First-principles data

Q: What does DD-RSH-CAM give for a substitutional Se impurity at the As site in Ba₂SrAs₄ in #43 (Wyckoff position 16b at (0.09, 0.33, 1.0))?
A: The transition level ε(+1/0) measured from the VBM is 0.61 eV, the transition level ε(+1/0) measured down from the CBM is 0.65 eV, the transition level ε(0/-1) measured from the VBM is 0.83 eV and the transition level ε(0/-1) measured down from the CBM is 0.43 eV.

Q: What does DFT (r2SCAN) give for the (101̄1) face of CaCu₅ in #191 (top layer a half layer of Cu, then Cu and CaCu₂)?
A: The surface formation energy is 1.46 J/m2.

Task: estimate the DFT (r2SCAN) result for the (001) face of NbRuB in #51 (top layer B, then 2 Ru).
Answer: outward relaxation of surface B atoms relative to the slab center -0.28 angstrom

Q: What does DFT (r2SCAN) give for the (001) face of Ir₂Al₉ in #14 (top layer Al, then 3 Al)?
A: The work function φ is 3.97 eV.

Q: What does DFT (r2SCAN) give for the (111) face of fluorite-type barium fluoride (top layer F, then Ba, from the bulk band edges)?
A: The VBM depth below vacuum is 7.90 eV.

Q: What does DFT (r2SCAN) give for the (100) surface of Sc3Si in P42/n (ending in Sc over Si)?
A: The work function φ is 3.35 eV.

Q: What does r²SCAN+rVV10 give for a neutral Te vacancy in Y2MoTe3O12 in Pnma (site 8d at 0.17 0.59 0.73, Te-rich)?
A: The formation energy before relaxation is 9.80 eV and the ΔM_tot is 2 μB.

Q: What does hybrid DFT (HSE06) give for a substitutional N impurity at the Se site in ordered BaSe₀.₅S₀.₅ in #166?
A: The transition level ε(+1/0) measured from the VBM is 1.07 eV, the transition level ε(+1/0) measured down from the CBM is 1.84 eV, the transition level ε(0/-1) measured from the VBM is 1.90 eV and the transition level ε(0/-1) measured down from the CBM is 1.00 eV.

Task: estimate the r²SCAN with HSE06 band edges result for a vanadium self-interstitial in bismuth vanadate in #60 (remark: further charges may be stable).
Answer: transition level ε(+5/+4) measured from the VBM 1.56 eV, transition level ε(+5/+4) measured down from the CBM 2.17 eV, transition level ε(+4/+3) measured from the VBM 2.05 eV, transition level ε(+4/+3) measured down from the CBM 1.69 eV, transition level ε(+3/+2) measured from the VBM 2.57 eV and transition level ε(+3/+2) measured down from the CBM 1.16 eV

Task: estimate the r²SCAN+rVV10 result for the (100) face of SiSeS in #12 (top layer Se, then S, from the bulk band edges).
Answer: VBM depth below vacuum 6.06 eV

Task: estimate the r²SCAN+rVV10 with HSE06 band edges result for a H interstitial defect in KDyS₂ in #166 (at the allowed chemical potentials that minimize its formation energy).
Answer: formation energy with the Fermi level at midgap 1.74 eV

Task: estimate the r²SCAN with HSE06 band edges result for antisite Ag on the Hg sublattice in AgCuHgSiS₄ in #82.
Answer: number of unpaired electrons in the 0 charge state 1 and number of unpaired electrons in the -1 charge state 0.00